First-principles data

Formula; Symmetry; System; Method; Result
La6HfO12; R-3; neutral O vacancy, site 18f at 0.04 0.23 0.4, O-rich; r2SCAN; "formation energy before geometry optimization 0.94 eV; total magnetic moment change ΔM -4.3 μ_B"
(110)-oriented SrMg₉Al₂ surface; I4₁/amd, no. 141; 2 Mg termination above 2 Mg and 2 Al; r2SCAN; work function 3.43 eV